Simulation summary

AgAl2Au2Sc in P-3m1, #164 | r²SCAN | spectral width of the indefinite-permittivity range: 0.00 eV | average imaginary part of the interband relative permittivity (800–2500 nm): 39
BaMg4Sn2 in P42/mnm, #136 | r²SCAN | heat of formation: -0.40 eV atom⁻¹
Al3Co4Ti2 in P-3m1, #164 | r²SCAN | real part of the dielectric constant at a wavelength of 633 nm: 19 | Im(ε) at 633 nm: 18
Sr2ZnO2BrCl in I4mm | r²SCAN | heat of formation: -2.47 eV atom⁻¹